Calculated properties

When Pd2CuIn intermetallic (No. 187) is calculated with PW91, the V/N is 18.5 Å³/atom.
We ran PET-MAD-S 1.6 (machine-learned potential) on VGeSi (No. 107) (remark: without LO-TO splitting) and found that its highest optical phonon frequency at Γ is 332 cm^-1.
We ran r2SCAN on AlN (F-43m) and found that its shear modulus (VRH average) is 134.0 GPa, its E_Hill is 332.1 GPa, its c11 is 311.4 GPa, its c12 is 163.3 GPa and its c44 is 199.1 GPa. In the lab, AlN (P63mc) shows a shear modulus of 130 GPa and a Young's modulus of 340 GPa (98% AlN ceramic).
When lanthanum lutetium aluminum oxide (La2LuAl3O9) (No. 65) (3 GPa) is calculated with PBE, the computed minimum direct band gap is 3.631 eV.
We ran r2SCAN+rVV10 on GeSSe (No. 156) and found that its electron band mass is 0.31 m0.
We ran PBEsol on Bi2TiAlO6 (Amm2) and found that its near-Fermi-level density of states (DOS, window half-width ≈ 0.2 eV) is 0.359 states/eV per atom, its spin polarisation near the Fermi level is 38.97 % and its max. atomic spin moment ms is 0.351 μ_B.
We ran PET-OMAD-S (machine-learned potential) on ZrTi2VSi4 (Pmmm) and found that its compression modulus is 136 GPa.
When Nb2CN (No. 123) (-0.5% (001) biaxial strain) is calculated with optB88-vdW, the near-Fermi-level density of states (DOS, window half-width ≈ 0.2 eV) is 0.440 states/eV per atom and the avg. Fermi velocity vF is 7.723 10⁵ m/s.
When scandium aluminum nitride (Sc2AlN3) (No. 12) (-4.5% [100] uniaxial strain) is calculated with GLLB-SC, the electron band mass is 0.35 m0.
We ran PBEsol on L12 Ni3Mn (-0.5% (111) biaxial strain) and found that its near-Fermi-level density of states (DOS, window half-width ≈ 0.2 eV) is 1.127 states/eV per atom, its spin polarisation near the Fermi level is 11.09 %, its max. atomic spin moment ms is 3.040 μ_B, its E_strain is 0.855 meV/atom and its average of the two in-plane principal stresses (tension taken as positive) is -2.334 GPa. In the lab, unstrained Ni3Mn (Pm-3m) shows an ordered moment of 3.18 μB (for Mn, ordered alloy, average Mn moment).
When cobalt zinc telluride (CoZnTe2) (No. 115) is calculated with PBEsol, the total magnetic moment per atom is 0.00 Bohr magnetons per atom.
When Ni2NCl (No. 115) is calculated with PET-OMat-S (machine-learned potential), the shear modulus (VRH average) is 14.91 GPa, the E_Hill is 42.05 GPa, the νH is 0.411, the longitudinal wave velocity of the polycrystalline aggregate is 4.353 km s⁻¹, the vt (polycrystal) is 1.696 km s⁻¹ and the elastic Debye temperature θD is 241.2 K.
When Ti4Cu5Ni (P4/mmm) is calculated with EAM (force field) (remark: without LO-TO splitting), the highest optical phonon frequency at Γ is 259 cm^-1.
When zinc phosphide (Zn3P2) (No. 224) is calculated with PBE+D3(BJ), the formation energy is 0.03 eV/atom. Experimentally, Zn3P2 (P42/nmc) has a formation enthalpy of -165.3 kJ/mol (298 K).
When sodium lithium phosphide (NaLi5P2) (No. 156) is calculated with LDA, the compression modulus is 40 GPa.
When YSc3B4O12 (No. 155) is calculated with MACE-MPA-0+D3(BJ) (machine-learned potential), the compression modulus is 147 GPa.